Simulation summary

r²SCAN predicts that CrNiB3(010) surface [Cmcm, no. 63] (Ni termination above B) has an isotropic surface stress f (tensile positive) of 3.2 N/m. r²SCAN+rVV10 predicts that NbP2S6 [P1, no. 1] has a magnetic moment of 0.11 μB per atom. HSE06 gives an oxygen vacancy (V_O) in C19H20O [Cmc21, no. 36] a donor level (+/0) above E_v of 1.31 eV, a donor level (+/0) below E_c of 3.07 eV, an acceptor level (0/-) above E_v of 4.00 eV and an acceptor level (0/-) below E_c of 0.38 eV. r²SCAN predicts that ScNbCo2Bi2(010) surface [Pmn21, no. 31] (ScBi termination above Co) has a calculated surface electronic gap of 0.35 eV. r²SCAN+U predicts that Sr2La2CoW2O12(0001) surface [R-3m, no. 166] (Sr termination above 3 O) has an isotropic surface stress f (tensile positive) of -2.6 N/m. r²SCAN with HSE06 band edges gives titanium-site aluminum (Al_Ti) in Ba2TiSi2O8 [P4bm, no. 100] (remark: further charges may be stable) a ZPL (e⁻ capture at q = 0) of 3.51 eV, a relaxation energy for electron capture in charge state 0 of 1.52 eV, an average phonon energy for electron capture in charge state 0 of 52 meV, a classical ΔE_b for nonradiative electron capture at charge 0 of 0.66 eV, a peak photon energy emitted if electron capture by the 0 charge state is radiative of 1.99 eV and a PL band width W(300 K) for electron capture by the 0 state of 0.76 eV. r²SCAN with HSE06 band edges predicts that a chlorine interstitial defect (Cl_i) in 4H-silicon carbide has an unpaired-electron count n_unp at a net charge of +1 of 0.00 and an unpaired-electron count n_unp at a net charge of 0 of 1. r²SCAN+rVV10 with HSE06 band edges gives selenium-site arsenic (As_Se) in AgGaP2Se6 [P-31c, no. 163] (at the chemical potential limit most favorable to the defect) an E_f(q = +1, E_F = E_VBM) of 1.23 eV, an E_f(q = 0, E_F = E_VBM) of 1.04 eV and an E_f(q = -1, E_F = E_VBM) of 1.88 eV. r²SCAN predicts that FeNi5(001) surface [Cmmm, no. 65] (3 Ni termination above FeNi2) has a workfunction of 4.77 eV. r²SCAN+rVV10 with HSE06 band edges gives iodine-site oxygen (O_I) in Tc3Se4I [P21/c, no. 14] (at the chemical potential limit most favorable to the defect) an E_f(q = +2, E_F = E_VBM) of 2.42 eV, an E_f(q = +1, E_F = E_VBM) of 2.10 eV, an E_f(q = 0, E_F = E_VBM) of 2.03 eV and an E_f(q = -1, E_F = E_VBM) of 2.67 eV. HSE06 gives O on N's site in Y(CN2)F [P21/m] (site 2e at 0.56 0.25 0.78) a transition level (+/-) above E_v of 3.35 eV and a transition level (+/-) below E_c of 1.20 eV. r²SCAN+U predicts that MgV6O15 [Cm, no. 8] has a magnetic moment of 0.09 μB per atom.